[DFT-PBE] β-Si3N4(0001) surface, t_film = 5.9 Å: surface energy σ = 2.58 J/m^2 [lab value: Si3N4 (phase not stated): mean surface energy 1.8 J/m² (powder, clean, not oxidised)]
[DFT-PBEsol] GaAl3N3P(11-20) surface (P3m1, no. 156), t_film = 8.2 Å (remark: doubtful: it includes the strain energy of another functional's geometry): surface energy σ = 0.99 J/m^2
[DFT-PBE] Li2HfO3 (C2/c), (010) surface, 13.4 Å film (remark: doubtful: it includes the strain energy of another functional's geometry): surface energy σ = 2.53 J/m^2
[PET-OMat-S (machine-learned potential)] TiGeSi(110) surface (F222, no. 22), t_film = 6.4 Å: surface energy σ = 1.47 J/m^2
[DFT-PBE] RuNiGe2(110) surface (P4/mmm, no. 123), t_film = 6.4 Å: surface energy σ = 0.86 J/m^2
[PET-MAD-S 1.6 (machine-learned potential)] TaW(010) surface (Cmmm, no. 65), t_film = 9.1 Å: surface energy σ = 2.92 J/m^2
[DFT-r2SCAN] TiMo3N2 (Imm2), (010) surface, 8.4 Å film (remark: doubtful: it includes the strain energy of another functional's geometry): surface energy σ = 2.01 J/m^2
[DFT-PBE] ordered HgS0.5Se0.5(11-20) surface (P3m1, no. 156), t_film = 4.3 Å (remark: doubtful: it includes the strain energy of another functional's geometry): surface energy σ = 0.08 J/m^2
[PW91] CrSi2(110) surface (I4/mmm, no. 139), t_film = 10.9 Å (remark: doubtful: it includes the strain energy of another functional's geometry): surface energy σ = 2.07 J/m^2
[DFT-PBE] TiMoN2 (P-6m2), (11-20) surface, 5.7 Å film: surface energy σ = 2.59 J/m^2
[DFT-PBE] CsCl-type LaHg (Pm-3m), (110) surface, 11.1 Å film: surface energy σ = 0.67 J/m^2
[DFT-r2SCAN] ZrTiGe2Si2(100) surface (C2, no. 5), t_film = 10.9 Å: surface energy σ = 1.51 J/m^2